First-principles data

DFT (PBEsol) run on Cr4Zn2CP [P-3m1] finished: density = 6.907 g/cm³, mean distance to the nearest neighbour = 2.253 Å, lattice constant a = 2.744 Å, lattice constant c = 14.08 Å, mean distance from the P site to its 6 nearest neighbours = 2.348 Å
DFT (r2SCAN) run on VMoPd8 [P4/m] finished: density = 11.34 g/cm³, mean distance to the nearest neighbour = 2.705 Å, lattice constant a = 6.200 Å, lattice constant c = 3.804 Å, mean distance from the Pd site to its 12 nearest neighbours = 2.748 Å
DFT (PBEsol) run on Ba2UMnS6 [Fm-3m], +0.5% uniaxial strain along [110] finished: density = 5.301 g/cm³, mean distance to the nearest neighbour = 2.626 Å, shortest distance from U to its first shell of neighbours = 2.516 Å, longest distance from U to its first shell of neighbours = 2.519 Å, mean transverse strain = -0.157 %
DFT (r2SCAN) run on In5Bi3S3 [Pmm2] finished: density = 5.534 g/cm³, mean distance to the nearest neighbour = 2.612 Å, lattice constant a = 4.458 Å, lattice constant b = 13.38 Å, lattice constant c = 6.526 Å, mean distance from the Bi site to its 4 nearest neighbours = 2.887 Å
DFT (r2SCAN) run on Au12Zn3Cu [Im-3m], +1.2% biaxial strain in the (001) plane finished: density = 16.37 g/cm³, mean distance to the nearest neighbour = 2.845 Å, shortest distance from Cu to its first shell of neighbours = 2.850 Å, longest distance from Cu to its first shell of neighbours = 2.874 Å, strain normal to the (001) plane = -1.959 %
DFT (r2SCAN) run on SnSi5 [P-3m1] finished: density = 3.253 g/cm³, mean distance to the nearest neighbour = 2.400 Å, lattice constant a = 3.931 Å, lattice constant c = 19.77 Å, mean distance from the Sn site to its 4 nearest neighbours = 2.671 Å
DFT (r2SCAN) run on Al2Co3 [R-3m] finished: density = 6.535 g/cm³, mean distance to the nearest neighbour = 2.426 Å, lattice constant a = 4.001 Å, lattice constant c = 12.69 Å, mean distance from the Al site to its 8 nearest neighbours = 2.510 Å
DFT (r2SCAN) run on CdSnGe2P3As [P1] finished: density = 4.910 g/cm³, mean distance to the nearest neighbour = 2.423 Å, lattice constant a = 6.155 Å, lattice constant b = 6.219 Å, lattice constant c = 6.291 Å, mean distance from the Sn site to its 4 nearest neighbours = 2.677 Å
DFT (PBEsol) run on Li2ZnGeS4 [Ama2] finished: density = 2.975 g/cm³, mean distance to the nearest neighbour = 2.262 Å, lattice constant a = 7.771 Å, lattice constant b = 7.847 Å, lattice constant c = 10.26 Å; vs experiment: Li2ZnGeS4 (α, orthorhombic): density 2.922 g/cm³ (calculated from X-ray cell)
r2SCAN+rVV10 run on V3MnSe8 [R-3m] (remark: not the ground state) finished: density = 5.455 g/cm³, mean distance to the nearest neighbour = 2.486 Å, lattice constant a = 6.880 Å, lattice constant c = 18.70 Å, mean distance from the V site to its 6 nearest neighbours = 2.501 Å
DFT (r2SCAN) run on Zr3Si5C8 [P3m1] finished: density = 4.213 g/cm³, mean distance to the nearest neighbour = 1.939 Å, lattice constant a = 3.261 Å, lattice constant c = 21.83 Å, mean distance from the Zr site to its 4 nearest neighbours = 2.137 Å
DFT (PBEsol) run on K2BrI [P4/mmm] finished: density = 3.024 g/cm³, mean distance to the nearest neighbour = 3.395 Å, lattice constant a = 4.801 Å, lattice constant c = 6.789 Å, mean distance from the K site to its 6 nearest neighbours = 3.395 Å
DFT (PBEsol) run on VCu3 [Pm-3m] finished: density = 8.062 g/cm³, mean distance to the nearest neighbour = 2.601 Å, lattice constant a = 3.678 Å, mean distance from the Cu site to its 12 nearest neighbours = 2.601 Å
DFT (r2SCAN) run on NbSn3S5Se3 [Cm] finished: density = 4.726 g/cm³, mean distance to the nearest neighbour = 2.548 Å, lattice constant a = 12.91 Å, lattice constant b = 7.593 Å, lattice constant c = 7.396 Å, β of the conventional cell = 124.9 °
DFT (r2SCAN) run on Sn3Ti3C4Ge2 [P3m1], at 1 GPa finished: density = 5.562 g/cm³, mean distance to the nearest neighbour = 2.173 Å, mean distance from the Ti site to its first shell of neighbours = 2.058 Å
rVV10 run on C6N6S3 [P21] finished: density = 1.754 g/cm³, mean distance to the nearest neighbour = 1.357 Å, lattice constant a = 5.091 Å, lattice constant b = 9.770 Å, lattice constant c = 9.767 Å, β of the conventional cell = 100.5 °
DFT (r2SCAN) run on Cu2CdZrTe4 [Aem2] finished: density = 5.754 g/cm³, mean distance to the nearest neighbour = 2.620 Å, lattice constant a = 8.793 Å, lattice constant b = 8.856 Å, lattice constant c = 12.47 Å, mean distance from the Zr site to its 4 nearest neighbours = 2.783 Å
DFT (PBEsol) run on copper chromium disulfide [P63/mmc] finished: density = 4.227 g/cm³, mean distance to the nearest neighbour = 2.183 Å, lattice constant a = 3.472 Å, lattice constant c = 13.52 Å, mean distance from the Cr site to its 6 nearest neighbours = 2.366 Å
r2SCAN+D3(BJ) run on ZrNbSn2Te8 [Pm] finished: density = 6.324 g/cm³, mean distance to the nearest neighbour = 2.857 Å, lattice constant a = 7.345 Å, lattice constant b = 3.884 Å, lattice constant c = 13.28 Å, β of the conventional cell = 90.36 °
DFT (PBEsol) run on Tl2BaPb2Te4 [C2/m] finished: density = 7.604 g/cm³, mean distance to the nearest neighbour = 3.143 Å, lattice constant a = 17.97 Å, lattice constant b = 4.512 Å, lattice constant c = 8.883 Å, β of the conventional cell = 116.9 °
r2SCAN+D3(BJ) run on Nb2Zr2Se7Te [Pm] finished: density = 6.011 g/cm³, mean distance to the nearest neighbour = 2.640 Å, lattice constant a = 6.335 Å, lattice constant b = 3.637 Å, lattice constant c = 12.57 Å, β of the conventional cell = 90.06 °
r2SCAN+D3(BJ) run on AgAuS [C2/c] finished: density = 8.453 g/cm³, mean distance to the nearest neighbour = 2.395 Å, lattice constant a = 10.18 Å, lattice constant b = 8.123 Å, lattice constant c = 8.070 Å, β of the conventional cell = 127.5 °; vs experiment: AgAuS (petrovskaite): density 9.44 g/cm³ (X-ray density)
DFT (r2SCAN) run on Y3Pd2Sn7 [R-3m] finished: density = 7.328 g/cm³, mean distance to the nearest neighbour = 2.949 Å, lattice constant a = 6.179 Å, lattice constant c = 26.94 Å, mean distance from the Sn site to its first shell of neighbours = 2.989 Å
DFT (r2SCAN) run on NbGa [Pnma] finished: density = 8.162 g/cm³, mean distance to the nearest neighbour = 2.561 Å, lattice constant a = 6.739 Å, lattice constant b = 3.741 Å, lattice constant c = 5.249 Å, mean distance from the Ga site to its 2 nearest neighbours = 2.472 Å
r2SCAN+D3(BJ) run on C16H4F6P2Se2 [P-1] finished: density = 2.315 g/cm³, mean distance to the nearest neighbour = 1.347 Å, lattice constant a = 3.888 Å, lattice constant b = 6.149 Å, lattice constant c = 16.18 Å, mean distance from the Se site to its 2 nearest neighbours = 1.871 Å
DFT (PBEsol) run on CrTe5 [Cmmm] finished: density = 6.591 g/cm³, mean distance to the nearest neighbour = 2.874 Å, lattice constant a = 4.058 Å, lattice constant b = 14.37 Å, lattice constant c = 5.962 Å, mean distance from the Cr site to its 6 nearest neighbours = 2.827 Å
DFT (PBEsol) run on Co2PtAl3 [P3m1] finished: density = 7.965 g/cm³, mean distance to the nearest neighbour = 2.531 Å, lattice constant a = 2.754 Å, lattice constant c = 12.50 Å, mean distance from the Pt site to its 12 nearest neighbours = 2.691 Å
DFT (r2SCAN) run on niobium monocarbide [P-6m2] finished: density = 7.508 g/cm³, mean distance to the nearest neighbour = 2.274 Å, lattice constant a = 3.059 Å, lattice constant c = 2.863 Å, mean distance from the Nb site to its 6 nearest neighbours = 2.274 Å; vs experiment: NbC (Fm-3m): density 7.7 g/cm³
hybrid DFT (HSE06) run on Ca2ScNbO6 [Fm-3m] finished: density = 4.079 g/cm³, mean distance to the nearest neighbour = 2.137 Å, lattice constant a = 7.996 Å, mean distance from the Ca site to its 12 nearest neighbours = 2.828 Å
DFT (r2SCAN) run on TaWNiAl5 [Pmm2] finished: density = 7.897 g/cm³, mean distance to the nearest neighbour = 2.631 Å, lattice constant a = 3.691 Å, lattice constant b = 3.751 Å, lattice constant c = 8.480 Å, mean distance from the W site to its 12 nearest neighbours = 2.746 Å
DFT (r2SCAN) run on FePd8 [I4/mmm], spins alternating (110) planes finished: density = 11.37 g/cm³, mean distance to the nearest neighbour = 2.712 Å
r2SCAN+D3(BJ) run on VSnTaS6 [Cm] finished: density = 4.860 g/cm³, mean distance to the nearest neighbour = 2.427 Å, lattice constant a = 13.25 Å, lattice constant b = 3.479 Å, lattice constant c = 8.317 Å, β of the conventional cell = 104.6 °